DFT-r2SCAN gives Heusler GeMnRh2 (Fm-3m) a bare Drude plasma energy of 4.72 eV, an energy of the lowest plasmon mode of 19.18 eV, a solar absorptivity of the opaque material of 50 %, a light transmittance τv of a 10 nm layer of 28 % and an average interband ε₂ between 800 and 2500 nm of 18.